DFT (r2SCAN) run on La₂Ni₂GeSi (space group P4mm) finished: nearest neighbours (Ni–Si) = 2.38 Å, nearest neighbours (Ni–Ge) = 2.46 Å, nearest neighbours (La–Ni) = 2.96 Å
r2SCAN+U+rVV10 run on Rb₂LiTiCl₆ (space group C2/m) finished: nearest neighbours (Ti–Cl) = 2.42 Å, nearest neighbours (Li–Cl) = 2.49 Å, nearest neighbours (Rb–Cl) = 3.48 Å
DFT (r2SCAN) run on Gd3AsS5Cl2 (space group Cc) finished: nearest neighbours (As–S) = 2.26 Å, nearest neighbours (Gd–S) = 2.74 Å, nearest neighbours (Gd–Cl) = 2.78 Å
DFT (r2SCAN) run on La₂Pd₃Si₃ (space group Pmmn) finished: nearest neighbours (Si–Si) = 2.41 Å, nearest neighbours (Pd–Si) = 2.45 Å, nearest neighbours (La–Pd) = 3.24 Å, nearest neighbours (La–Si) = 3.24 Å